compound & theory & remark & formation energy E$_f$ [eV] \\
\hline
fourfold vacancy beside La in polar HfO2 at Δμ(O) = −4.5 eV & r²SCAN (Freysoldt) & Fermi level 2 eV below the conduction edge & 2.65 \\